Relaxed structures from a DFT study of Sn on Ga's site next to a vacancy of As in GaAs (F-43m)

They can include metastable forms and reference structures, such as a clean host or a free molecule. Learned potentials proposed many of the starting structures, and made any amorphous part.

A periodic cell (As127Ga127Sn, charge +2), relaxed in r2SCAN:
255
Lattice="-11.3357 11.3357 11.3357 11.3357 -11.3357 11.3357 11.3357 11.3357 -11.3357" pbc="T T T"
As 9.918 9.909 -7.086
Ga 8.501 8.489 -5.67
Ga 14.171 8.497 -5.675
Ga 11.361 11.302 -5.682
Ga 8.306 13.931 -5.476
As 9.917 7.079 -4.252
As 15.585 7.083 -4.255
As 7.082 9.907 -4.251
As 7.077 4.249 -4.245
As 12.758 9.905 -4.245
Ga 5.658 2.832 -2.826
Ga 11.334 2.839 -2.832
Ga 8.499 5.664 -2.836
Ga 14.163 5.673 -2.841
Ga 5.66 8.491 -2.828
Ga 11.332 8.492 -2.836
Ga 8.48 11.306 -2.809
Ga 5.651 14.149 -2.82
As 7.081 1.416 -1.417
As 12.749 1.417 -1.418
As 4.233 4.248 -1.402
As 15.577 4.244 -1.427
As 9.915 4.25 -1.418
As 7.084 7.081 -1.418
As 12.749 7.081 -1.417
As 4.248 9.917 -1.417
As 9.923 9.909 -1.411
As 7.083 12.75 -1.41
As 4.25 15.591 -1.419
As 1.415 18.421 -1.417
Ga 0.018 0.015 0.014
Ga 11.338 0 0
Ga 2.818 2.814 0.013
Ga 8.502 2.831 -0.002
Ga 14.162 2.835 0
Ga 19.849 2.807 -0.034
Ga 5.67 5.661 -0.004
Ga 11.329 5.667 -0.003
Ga 16.975 5.687 -0.03
Ga 2.834 8.498 -0.003
Ga 8.494 8.495 0.004
Ga 14.16 8.507 -0.008
Ga 5.66 11.328 0.007
Ga 11.332 11.336 0.005
Ga 2.831 14.164 0
Ga 8.493 14.162 0.02
Ga 5.667 17.001 0.004
As 7.081 -1.417 1.416
As 12.749 -1.418 1.417
As -1.426 1.438 1.438
As 4.253 1.418 1.418
As 9.916 1.414 1.413
As 15.581 1.412 1.411
As 7.086 4.249 1.414
As 12.744 4.249 1.414
As 18.395 4.207 1.383
As 1.394 4.258 1.437
As -1.376 7.107 1.383
As 4.262 7.091 1.409
As 9.917 7.084 1.416
As 15.577 7.084 1.414
As 1.42 9.922 1.412
As 7.086 9.919 1.418
As 12.75 9.918 1.417
As 9.918 12.749 1.423
As 4.25 12.753 1.417
As 1.418 15.587 1.413
As 7.08 15.587 1.423
As 1.414 21.25 1.418
Ga 5.658 -2.826 2.832
Ga 11.334 -2.832 2.838
Ga 2.818 0.014 2.814
Ga 8.502 -0.002 2.831
Ga 14.162 0 2.835
Ga 19.849 -0.034 2.806
Ga 5.676 2.832 2.831
Ga 11.329 2.833 2.833
Ga 16.959 2.841 2.841
Ga 2.864 5.654 2.807
Ga 8.501 5.666 2.832
Ga 14.147 5.675 2.826
Ga -0.009 8.543 2.841
Ga 5.675 8.5 2.836
Ga 11.328 8.504 2.832
Ga 2.832 11.341 2.835
Ga 8.5 11.333 2.838
Ga -0.001 14.173 2.833
Ga 5.664 14.168 2.838
Ga -2.834 17.002 2.832
Ga 2.834 17.001 2.831
Ga 0 19.826 2.831
Sn -0.358 3.19 3.189
As 7.077 -4.245 4.248
As 4.233 -1.402 4.248
As 9.915 -1.418 4.25
As 15.577 -1.426 4.243
As 7.086 1.415 4.249
As 12.744 1.414 4.249
As 18.395 1.383 4.207
As 4.258 4.25 4.249
As 15.555 4.25 4.249
As 1.447 7.107 4.209
As -1.418 9.947 4.249
As 4.257 9.925 4.244
As 1.418 12.759 4.249
As 7.084 12.752 4.25
As 4.249 15.588 4.25
As 1.417 18.416 4.248
As 1.394 1.437 4.257
As 9.916 4.251 4.251
As -4.252 7.084 4.274
As 7.088 7.084 4.251
As 12.744 7.087 4.251
As 9.917 9.918 4.252
As -1.419 15.586 4.251
Ga 8.499 -2.835 5.663
Ga 14.163 -2.841 5.672
Ga 5.67 -0.004 5.661
Ga 11.329 -0.003 5.667
Ga 16.975 -0.03 5.686
Ga 2.864 2.807 5.654
Ga 8.501 2.832 5.665
Ga 14.147 2.826 5.674
Ga 5.677 5.667 5.666
Ga 11.329 5.67 5.67
Ga 16.965 5.655 5.655
Ga -2.823 8.537 5.655
Ga 2.861 8.526 5.686
Ga 8.503 8.501 5.669
Ga 14.162 8.5 5.666
Ga 5.672 11.34 5.673
Ga 0.005 11.356 5.674
Ga -2.838 14.174 5.67
Ga 2.834 14.174 5.667
Ga -5.669 16.999 5.668
Ga -0.001 17.002 5.665
Ga 0.231 5.858 5.857
As 9.917 -4.252 7.079
As 15.585 -4.255 7.083
As 7.084 -1.418 7.08
As 12.749 -1.417 7.081
As -1.376 1.383 7.107
As 4.262 1.41 7.09
As 9.917 1.417 7.083
As 15.577 1.414 7.084
As 1.447 4.21 7.106
As -4.252 4.275 7.083
As 7.088 4.251 7.084
As 12.744 4.251 7.087
As -1.442 7.084 7.083
As 4.26 7.085 7.085
As 9.919 7.091 7.091
As -4.252 9.918 7.084
As 1.417 9.925 7.084
As 7.087 9.918 7.083
As -7.087 12.751 7.085
As -1.42 12.758 7.087
As 4.248 12.753 7.081
As 9.918 12.75 7.08
As 1.415 15.586 7.083
Ga 8.501 -5.669 8.489
Ga 14.171 -5.675 8.497
Ga 5.66 -2.828 8.491
Ga 11.332 -2.835 8.492
Ga 2.834 -0.002 8.498
Ga 8.494 0.004 8.495
Ga 14.16 -0.007 8.507
Ga -0.009 2.842 8.543
Ga 5.675 2.836 8.5
Ga 11.328 2.833 8.503
Ga -2.823 5.655 8.537
Ga 2.861 5.687 8.526
Ga 8.503 5.669 8.5
Ga 14.162 5.666 8.5
Ga -5.668 8.5 8.5
Ga 0.017 8.517 8.516
Ga 5.676 8.508 8.507
Ga 11.335 8.51 8.51
Ga -8.5 11.332 8.498
Ga -2.834 11.341 8.5
Ga 2.839 11.343 8.507
Ga 8.506 11.332 8.497
Ga 5.667 14.171 8.492
As 9.918 -7.086 9.909
As 7.082 -4.251 9.906
As 12.758 -4.245 9.905
As 4.248 -1.417 9.917
As 9.923 -1.411 9.909
As 1.42 1.412 9.921
As 7.085 1.418 9.919
As 12.75 1.417 9.917
As -1.418 4.25 9.947
As 4.257 4.244 9.925
As 9.917 4.252 9.918
As -4.252 7.084 9.918
As 1.417 7.084 9.925
As 7.087 7.084 9.917
As -7.085 9.916 9.916
As -1.424 9.918 9.917
As 4.25 9.919 9.919
As 9.919 9.935 9.935
As 7.076 12.745 9.905
Ga 11.361 -5.682 11.302
Ga 8.48 -2.809 11.306
Ga 5.66 0.007 11.328
Ga 11.332 0.005 11.335
Ga 2.832 2.836 11.341
Ga 8.5 2.838 11.333
Ga 5.672 5.673 11.339
Ga 11.336 5.665 11.333
Ga -8.5 8.499 11.332
Ga -2.834 8.5 11.341
Ga 2.839 8.507 11.343
Ga 8.506 8.497 11.332
Ga -5.667 11.332 11.332
Ga 5.669 11.333 11.333
Ga 0.005 5.674 11.355
As 7.083 -1.41 12.749
As 9.918 1.423 12.749
As 9.918 7.081 12.75
As 7.076 9.906 12.745
As 4.25 1.417 12.753
As 1.418 4.249 12.758
As 7.084 4.25 12.752
As -7.086 7.086 12.751
As -1.42 7.087 12.758
As 4.248 7.081 12.753
Ga 8.306 -5.476 13.931
Ga 5.651 -2.819 14.149
Ga 2.831 0 14.164
Ga 8.493 0.02 14.161
Ga -0.001 2.833 14.173
Ga 5.664 2.839 14.168
Ga -2.838 5.67 14.173
Ga 2.834 5.667 14.174
Ga 5.667 8.492 14.171
As 4.249 -1.418 15.591
As 1.418 1.414 15.586
As 7.08 1.423 15.587
As -1.419 4.251 15.586
As 4.249 4.25 15.587
As 1.415 7.084 15.585
As 7.083 7.079 15.586
Ga 0 -0.002 17.001
Ga 5.667 0.004 17.001
Ga -2.834 2.832 17.001
Ga 2.834 2.831 17.001
Ga -5.669 5.668 16.999
Ga -0.001 5.665 17.001
As 4.249 -4.251 18.42
As 1.415 -1.417 18.421
As 1.417 4.249 18.416
As -4.252 4.25 18.415
Ga 0 2.831 19.826
As 1.414 1.418 21.25

A periodic cell (As127Ga127Sn, charge +2), relaxed in HSE06:
255
Lattice="-11.3671 11.3671 11.3671 11.3671 -11.3671 11.3671 11.3671 11.3671 -11.3671" pbc="T T T"
Ga 11.347 8.537 -8.537
Ga 8.537 11.348 -8.537
As 7.102 7.103 -7.103
As 12.786 7.119 -7.119
As 9.947 9.947 -7.1
As 7.119 12.786 -7.119
Ga 5.682 5.683 -5.683
Ga 11.366 5.692 -5.691
Ga 17.041 5.69 -5.69
Ga 8.522 8.522 -5.68
Ga 14.202 8.522 -5.68
Ga 5.691 11.367 -5.692
Ga 11.364 11.364 -5.672
Ga 8.522 14.203 -5.68
Ga 5.69 17.041 -5.69
As 7.105 4.263 -4.263
As 12.786 4.269 -4.269
As 18.461 4.264 -4.264
As 4.263 7.105 -4.263
As 9.946 7.105 -4.264
As 15.626 7.104 -4.262
As 7.104 9.946 -4.264
As 12.787 9.944 -4.259
As 4.269 12.787 -4.269
As 9.944 12.787 -4.259
As 7.104 15.627 -4.262
As 4.264 18.461 -4.264
Ga 5.723 2.829 -2.83
Ga 11.372 2.845 -2.844
Ga 17.039 2.842 -2.841
Ga 2.829 5.724 -2.829
Ga 8.531 5.683 -2.84
Ga 14.205 5.683 -2.843
Ga 5.682 8.532 -2.84
Ga 11.365 8.524 -2.84
Ga 2.844 11.373 -2.845
Ga 8.523 11.366 -2.84
Ga 5.683 14.206 -2.843
Ga 2.841 17.039 -2.841
As 7.135 1.42 -1.42
As 12.788 1.422 -1.422
As 18.462 1.42 -1.42
As 4.268 4.269 -1.448
As 9.953 4.266 -1.422
As 15.625 4.262 -1.421
As 1.42 7.136 -1.42
As 7.106 7.107 -1.426
As 12.788 7.104 -1.423
As 9.944 9.945 -1.422
As 4.265 9.953 -1.422
As 1.422 12.789 -1.422
As 7.104 12.788 -1.423
As 4.262 15.625 -1.421
As 1.42 18.462 -1.42
Sn 0.344 0.342 -0.343
Ga 5.727 0.009 -0.009
Ga 11.372 0 0
Ga 17.04 -0.002 0.003
Ga 14.208 2.84 0.001
Ga 19.86 2.825 0.029
Ga 8.547 2.85 0.008
Ga 0.009 5.728 -0.009
Ga 5.703 5.704 0.019
Ga 11.373 5.686 0.001
Ga 17.042 5.683 -0.003
Ga 2.85 8.548 0.008
Ga 8.528 8.528 0.004
Ga 0 11.372 0
Ga 5.686 11.373 0.001
Ga 2.84 14.208 0.001
Ga -0.003 17.04 0.003
Ga 5.682 17.042 -0.003
Ga 2.824 19.859 0.029
Ga 3.058 3.058 0.256
As 1.422 -1.401 1.402
As 7.108 -1.425 1.425
As 12.789 -1.422 1.422
As 18.467 -1.42 1.42
As -1.4 1.423 1.401
As 9.953 1.42 1.423
As 15.626 1.42 1.423
As 7.112 4.263 1.423
As 12.788 4.262 1.42
As 18.459 4.269 1.427
As -1.425 7.108 1.425
As 4.263 7.112 1.424
As 9.947 7.104 1.42
As 7.104 9.948 1.42
As 12.787 9.944 1.414
As 1.419 9.953 1.424
As -1.423 12.789 1.423
As 4.261 12.788 1.42
As 9.943 12.787 1.414
As 1.42 15.626 1.423
As -1.42 18.467 1.42
As 4.269 18.459 1.428
As 4.287 1.376 1.457
As 1.376 4.288 1.457
Ga 5.68 -2.844 2.844
Ga 11.363 -2.839 2.839
Ga 17.047 -2.845 2.845
Ga 8.531 0.002 2.841
Ga 14.207 -0.002 2.843
Ga 11.372 2.842 2.844
Ga 17.046 2.836 2.845
Ga -2.844 5.68 2.844
Ga 8.533 5.69 2.849
Ga 14.214 5.677 2.836
Ga 0.002 8.532 2.841
Ga 5.69 8.534 2.849
Ga 11.369 8.526 2.835
Ga -2.84 11.363 2.84
Ga 2.842 11.373 2.844
Ga 8.526 11.37 2.835
Ga -0.002 14.207 2.843
Ga 5.676 14.214 2.836
Ga -2.845 17.048 2.845
Ga 2.835 17.047 2.845
Ga 2.824 -0.028 2.875
Ga -0.028 2.824 2.875
Ga 5.711 2.86 2.873
Ga 2.86 5.712 2.873
As 7.103 -4.262 4.262
As 12.793 -4.261 4.261
As 4.268 -1.427 4.274
As 9.947 -1.42 4.263
As 15.631 -1.421 4.262
As 1.42 1.42 4.273
As 7.113 1.415 4.272
As 12.79 1.421 4.263
As -1.427 4.269 4.274
As 4.264 4.264 4.274
As 9.948 4.26 4.262
As 15.629 4.26 4.263
As -4.262 7.104 4.262
As 1.414 7.113 4.273
As 7.105 7.106 4.264
As 12.781 7.095 4.254
As -1.42 9.948 4.263
As 4.26 9.948 4.262
As 9.942 9.942 4.259
As -4.261 12.794 4.261
As 1.421 12.79 4.263
As 7.095 12.782 4.254
As -1.421 15.631 4.263
As 4.259 15.629 4.263
Ga 11.348 -5.664 5.664
Ga 8.518 -2.833 5.677
Ga 14.207 -2.835 5.684
Ga 5.682 0.003 5.692
Ga 11.366 0.006 5.681
Ga 2.841 2.842 5.696
Ga 8.531 2.847 5.691
Ga 14.21 2.839 5.684
Ga 0.002 5.683 5.692
Ga 5.69 5.69 5.694
Ga 11.369 5.675 5.684
Ga -2.834 8.519 5.677
Ga 2.847 8.531 5.691
Ga 8.524 8.524 5.687
Ga 14.228 8.494 5.656
Ga -5.665 11.348 5.664
Ga 0.006 11.367 5.681
Ga 5.675 11.37 5.685
Ga -2.836 14.207 5.684
Ga 2.838 14.21 5.684
Ga 8.494 14.228 5.656
As 12.814 -7.099 7.099
As 9.944 -4.255 7.104
As 7.105 -1.419 7.107
As 12.789 -1.414 7.101
As 4.262 1.421 7.109
As 9.947 1.421 7.105
As 1.421 4.263 7.109
As 7.104 4.262 7.108
As 12.788 4.258 7.105
As -1.42 7.105 7.107
As 4.262 7.104 7.108
As 9.94 7.093 7.098
As -4.256 9.944 7.104
As 1.421 9.947 7.105
As 7.093 9.94 7.098
As 12.743 9.91 7.078
As 9.91 12.743 7.079
As -7.1 12.814 7.1
As -1.414 12.789 7.101
As 4.258 12.788 7.105
Ga 11.113 -8.312 8.312
Ga -8.313 11.113 8.312
Ga 8.494 -5.656 8.507
Ga 5.677 -2.836 8.52
Ga 11.358 -2.819 8.517
Ga 2.84 -0.001 8.526
Ga 8.523 0.006 8.525
Ga -0.001 2.84 8.527
Ga 5.683 2.844 8.529
Ga 11.366 2.841 8.527
Ga -2.837 5.677 8.52
Ga 2.843 5.683 8.529
Ga 8.522 5.68 8.532
Ga -5.657 8.495 8.507
Ga 0.005 8.523 8.525
Ga 5.68 8.523 8.532
Ga 11.338 8.493 8.542
Ga 8.493 11.339 8.542
Ga -2.82 11.359 8.517
Ga 2.84 11.367 8.527
As 4.262 -1.42 9.946
As 9.943 -1.414 9.947
As 1.422 1.422 9.945
As 7.104 1.423 9.946
As -1.42 4.262 9.946
As 4.269 4.269 9.947
As 9.944 4.26 9.947
As 1.423 7.105 9.946
As 7.119 7.12 9.948
As -1.414 9.944 9.947
As 4.259 9.945 9.947
As 9.966 9.966 9.944
As 9.911 -7.08 9.991
As 7.095 -4.254 9.952
As -4.255 7.095 9.952
As -7.08 9.911 9.991
Ga 2.842 -2.844 11.362
Ga 8.526 -2.836 11.365
Ga 0 0 11.362
Ga 5.686 -0.001 11.361
Ga -2.844 2.842 11.362
Ga 2.844 2.845 11.361
Ga 8.524 2.84 11.369
Ga -0.001 5.687 11.361
Ga 5.691 5.692 11.367
Ga -2.836 8.526 11.365
Ga 2.84 8.524 11.369
Ga 8.537 8.537 11.387
As 4.26 -4.262 12.786
As 7.104 -1.42 12.787
As 4.266 1.422 12.781
As -4.262 4.26 12.786
As 1.422 4.266 12.781
As 7.105 4.265 12.788
As -1.42 7.104 12.787
As 4.264 7.105 12.788
Ga 5.69 -2.849 14.201
Ga 2.85 -0.008 14.187
Ga 5.683 2.841 14.202
Ga -0.008 2.851 14.187
Ga -2.849 5.69 14.201
Ga 2.84 5.683 14.202
As 4.263 -1.423 15.622
As 1.42 1.421 15.598
As -1.423 4.263 15.622
As 4.263 4.263 15.629
Ga 0.009 0.009 17.006
Ga 2.829 2.83 17.011

A periodic cell (As127Ga127Sn), relaxed in r2SCAN:
255
Lattice="-11.3357 11.3357 11.3357 11.3357 -11.3357 11.3357 11.3357 11.3357 -11.3357" pbc="T T T"
Ga 11.324 11.332 -11.323
As 9.909 12.75 -9.911
Ga 11.338 8.501 -8.502
Ga 8.495 11.329 -8.496
As 7.079 7.08 -7.081
As 9.916 9.913 -7.084
As 7.08 12.746 -7.08
Ga 8.498 8.495 -5.664
Ga 14.161 8.497 -5.674
Ga 5.669 11.328 -5.657
Ga 11.333 11.331 -5.671
Ga 8.498 14.158 -5.662
Ga 5.638 16.971 -5.634
As 15.58 7.08 -4.258
As 12.747 9.913 -4.254
As 4.255 7.083 -4.248
As 9.912 7.074 -4.248
As 7.098 9.917 -4.236
As 4.249 12.745 -4.245
As 9.921 12.746 -4.249
As 7.092 15.576 -4.241
As 4.268 18.358 -4.168
Ga 8.489 5.646 -2.844
Ga 2.836 5.668 -2.831
Ga 14.158 5.674 -2.834
Ga 5.675 8.496 -2.828
Ga 11.333 8.497 -2.829
Ga 2.832 11.33 -2.827
Ga 8.525 11.329 -2.81
Ga 5.667 14.16 -2.826
Ga 2.826 16.963 -2.794
As 4.255 4.202 -1.466
As 1.393 1.43 -1.389
As 15.574 4.242 -1.426
As 9.917 4.25 -1.418
As 1.416 7.085 -1.413
As 7.099 7.078 -1.414
As 12.758 7.097 -1.401
As 4.252 9.913 -1.414
As 9.962 9.924 -1.379
As 1.413 12.749 -1.414
As 7.089 12.744 -1.413
As 4.254 15.56 -1.388
As 1.414 18.413 -1.408
Ga 2.836 2.837 0
Ga 8.489 2.824 -0.022
Ga 14.158 2.834 0.006
Ga 19.836 2.825 -0.004
Ga 5.672 5.638 -0.03
Ga 17.014 5.644 -0.024
Ga 11.336 5.674 0.006
Ga 2.833 8.5 0.004
Ga 8.528 8.497 0.011
Ga -0.004 11.336 0.007
Ga 5.671 11.328 0.004
Ga 2.832 14.151 0.018
Ga -0.002 17.001 0.006
Ga 5.669 16.997 0.01
As 1.42 -1.418 1.417
As 7.079 -1.413 1.412
As 18.414 -1.419 1.42
As 4.255 1.42 1.415
As 9.912 1.42 1.406
As 15.58 1.411 1.412
As 18.413 4.239 1.416
As 1.416 4.255 1.417
As 7.099 4.254 1.41
As 12.758 4.267 1.429
As 4.255 7.066 1.398
As 9.968 7.112 1.444
As 15.554 7.066 1.398
As 1.413 9.917 1.42
As 7.094 9.911 1.416
As 4.253 12.739 1.427
As 1.412 15.579 1.422
As 7.089 15.579 1.422
As -1.416 18.423 1.421
As 4.247 18.418 1.418
Ga 5.664 -2.83 2.829
Ga 11.338 -2.834 2.833
Ga 16.999 -2.839 2.837
Ga 2.833 0.005 2.83
Ga 8.498 0.004 2.827
Ga 14.161 -0.006 2.828
Ga 0 2.832 2.829
Ga 5.675 2.84 2.828
Ga 11.333 2.84 2.829
Ga 16.996 2.819 2.835
Ga 2.833 5.672 2.832
Ga 8.528 5.679 2.829
Ga -0.008 8.509 2.841
Ga 5.672 8.489 2.821
Ga 2.831 11.331 2.841
Ga 8.513 11.328 2.836
Ga -0.011 14.168 2.837
Ga 5.67 14.163 2.837
Ga -2.83 17.007 2.836
Ga 2.83 17 2.834
Ga 14.158 5.677 2.886
Ga 11.42 8.533 2.865
Ga -2.854 11.382 2.877
As 7.078 -4.248 4.249
As 12.755 -4.25 4.249
As 4.247 -1.414 4.249
As 9.916 -1.416 4.245
As 7.098 1.432 4.249
As 12.747 1.414 4.245
As 4.252 4.254 4.245
As 1.413 7.088 4.248
As 7.094 7.084 4.243
As 4.253 9.91 4.242
As 7.091 12.747 4.25
As 4.248 15.581 4.249
As 15.583 -1.418 4.254
As 1.414 1.418 4.25
As -1.417 4.244 4.258
As 15.585 4.233 4.256
As 9.962 4.289 4.256
As -4.238 7.059 4.302
As 12.892 7.205 4.321
As -1.434 9.918 4.25
As 9.937 9.92 4.252
As 1.409 12.75 4.252
As -1.459 15.548 4.254
As 1.402 18.405 4.253
Ga -2.917 14.085 5.629
Ga 11.324 -5.655 5.664
Ga 8.495 -2.828 5.661
Ga 14.169 -2.838 5.672
Ga 5.669 0.011 5.66
Ga 11.333 -0.003 5.663
Ga 2.832 2.841 5.662
Ga 14.163 2.821 5.674
Ga 8.525 2.858 5.661
Ga -0.004 5.675 5.668
Ga 5.671 5.673 5.659
Ga 11.408 5.729 5.668
Ga -2.854 8.546 5.714
Ga 2.83 8.509 5.663
Ga 8.513 8.504 5.66
Ga -0.014 11.334 5.666
Ga 5.671 11.33 5.662
Ga 2.828 14.168 5.667
Ga -0.027 16.978 5.664
Ga 5.664 17 5.662
As -4.408 9.946 6.955
As 12.728 -7.057 7.097
As 9.909 -4.242 7.082
As 7.08 -1.412 7.077
As 12.75 -1.417 7.086
As 4.249 1.423 7.077
As 9.921 1.419 7.078
As 12.755 4.246 7.089
As 1.413 4.254 7.081
As 7.089 4.256 7.076
As -1.427 7.086 7.083
As 4.253 7.095 7.071
As 9.925 7.084 7.08
As 1.409 9.92 7.081
As 7.091 9.918 7.079
As 12.738 9.908 7.106
As -1.452 12.738 7.07
As 4.248 12.747 7.079
As -4.265 15.561 7.059
As 1.405 15.581 7.086
As 7.082 15.583 7.079
Ga -2.917 11.296 8.418
Ga -5.671 14.089 8.421
Ga 11.328 -8.497 8.506
Ga 8.5 -5.672 8.493
Ga 5.66 -2.833 8.486
Ga 11.335 -2.839 8.5
Ga 2.827 0.006 8.489
Ga 8.498 0.006 8.49
Ga -0.003 2.833 8.499
Ga 5.667 2.843 8.492
Ga 11.332 2.832 8.501
Ga -2.834 5.67 8.511
Ga 2.832 5.686 8.483
Ga 8.506 5.667 8.496
Ga -5.623 8.49 8.496
Ga -0.011 8.505 8.5
Ga 5.67 8.505 8.495
Ga 11.325 8.49 8.513
Ga 2.828 11.335 8.5
Ga 8.506 11.333 8.499
Ga -0.025 14.158 8.49
Ga 5.668 14.162 8.494
As 9.909 -7.082 9.922
As 7.077 -4.251 9.906
As 4.249 -1.412 9.901
As 9.918 -1.41 9.912
As 1.42 1.422 9.913
As 7.092 1.427 9.907
As -1.416 4.249 9.919
As 4.254 4.28 9.892
As 9.92 4.252 9.917
As -4.241 7.078 9.941
As 1.412 7.09 9.911
As 7.089 7.09 9.911
As -7.09 9.909 9.898
As -1.459 9.922 9.88
As 4.248 9.917 9.913
As 9.913 9.918 9.927
As -4.265 12.727 9.893
As 7.082 12.747 9.915
As 1.405 12.754 9.913
Ga 11.333 -5.669 11.334
Ga 2.823 -2.782 11.345
Ga 8.51 -2.845 11.312
Ga 5.638 0.034 11.303
Ga -2.83 2.828 11.335
Ga 8.502 2.843 11.337
Ga 2.826 2.875 11.294
Ga -0.002 5.675 11.333
Ga 5.669 5.678 11.329
Ga -8.496 8.503 11.329
Ga -2.83 8.504 11.339
Ga 2.83 8.502 11.332
Ga 8.497 8.501 11.34
Ga -5.686 11.325 11.321
Ga -0.026 11.332 11.31
Ga 5.664 11.33 11.332
Ga 0.072 0 11.397
As 7.098 -1.366 12.727
As 4.268 1.5 12.69
As 1.414 4.261 12.745
As 7.094 4.273 12.746
As 1.402 9.921 12.737
As 9.913 -4.249 12.755
As -1.411 1.413 12.752
As 9.909 1.415 12.754
As -1.416 7.089 12.755
As 4.247 7.087 12.75
As 1.556 -1.347 12.873
Ga 5.91 -3.066 13.938
Ga 8.51 -5.691 14.158
Ga -0.011 2.846 14.157
Ga 5.712 2.829 14.157
Ga -2.839 5.672 14.168
Ga 2.839 5.662 14.171
Ga 3.078 0.115 14.306
As 6.928 1.287 15.613
As 1.402 1.438 15.576
As 4.246 4.23 15.576
As -1.423 4.259 15.585
Sn 4.772 -0.536 16.467
Ga 0.015 0.003 17.006
Ga -2.829 2.831 17.001
Ga 2.774 2.862 17.005
Ga 5.65 5.654 16.992
Ga 3.078 -2.698 17.118
As 4.145 1.34 18.343
As -1.412 1.418 18.421
Ga 2.775 0.002 19.865
